crystal	space group	theory	result
tetragonal Sr-Ca-Pd compound SrCa₂Pd₂	P4/mbm, #127	DFT-r2SCAN	colour CIELAB (L*) 77; colour CIELAB (a*) 1; colour CIELAB (b*) 6; colour CIELAB (C*) 6
monoclinic GePbS₄Sr	P2₁/m, #11	r²SCAN+rVV10	hole mass (along b) 0.69 m_e; hole mass (at 5° from [101]) 1.8 m_e; hole mass (at 6° from [10−1]) 2.2 m_e
Sr3IrCu	Pmmn	DFT-r2SCAN	energy of formation -0.12 eV per atom
C11H12N6O3	Cc	r²SCAN+rVV10 shifted to the HSE06 gap	onset of direct absorption at 1 per μm 4.19 eV; calculated onset above band gap 0.04 eV; onset of direct absorption at 10 per μm 4.27 eV; direct absorption at 589 nm 0.00 per μm; efficiency of an ideal solar cell 0.5 μm thick by direct absorption 0.0 %
monoclinic AgHgO₈S₂	C2/m, #12	DFT-r2SCAN	energy above hull 21 meV/atom; cohesive energy 3.72 eV/atom; density 5.18 g/cm³; formation energy with spin-orbit coupling -1.049 eV/atom
orthorhombic Pt-In-Ga compound PtInGa	Pnma, #62	DFT-r2SCAN	states at Fermi level with spin-orbit coupling 0.39 per eV per atom
trigonal barium scandium neptunium oxide Ba₃Sc₂NpO₉	P-3m1, #164	DFT-r2SCAN	sizes of spin moments (with spin-orbit coupling, Np) 0.94 μB; net spin moment (with spin-orbit coupling) 0.95 μB per formula unit
monoclinic Ti-W compound TiW	P2₁/m, #11	DFT-r2SCAN	unscreened plasma energy of free electrons 4.20 eV; least unscreened plasma energy over polarisations 3.67 eV; lowest plasmon 15.11 eV; plasmonic quality −ε1/ε2 at 633 nm 0.01; sunlight absorbed by an opaque piece 37 %; daylight through a 10 nm film 24 %
Tl2Ag2TeS4	C2/m	DFT-r2SCAN	mean electron mass 0.24 electron masses
tetragonal Zr-Ta-Mo compound ZrTa₄Mo₅	P4/mmm, #123	DFT-r2SCAN	states at the Fermi level 0.84 per eV per atom
monoclinic ClO₈Pr₃Si₂	C2/c, #15	DFT-r2SCAN	electrons per atom (filled shells, Cl 3p) 5.4; band centre from the valence band top (filled shells, Cl 3p) -1.53 eV
cubic Pu-In compound PuIn₃	Pm-3m, #221	DFT-r2SCAN	states at the Fermi level per eV per atom of its element (Pu 6d) 0.45; states at the Fermi level per eV per atom of its element (Pu 5f) 1.58; states at the Fermi level per eV per atom of its element (In 5s) 0.029; states at the Fermi level per eV per atom of its element (In 5p) 0.21
monoclinic calcium cobalt zirconium oxide Ca₂CoZrO₆	P2₁/c, #14	r²SCAN+U	mean electron mass 0.82 electron masses
orthorhombic Co-Rh-Pt compound CoRh₂Pt₅	Fmmm, #69	DFT-r2SCAN	elastic constant (C44) 128 GPa; elastic constant (C55) 66.4 GPa; elastic constant (C66) 129 GPa
SrRh2IrGa4	R-3m	DFT-r2SCAN	electrons per atom (filled shells, Ga 4p) 2.2; band centre from the Fermi level (filled shells, Ga 4p) -3.58 eV
rhombohedral manganese metastannate (MnSnO₃)	R3c, #161	DFT-HSE06	calculated least direct gap 2.16 eV; calculated band gap with spin-orbit coupling 2.05 eV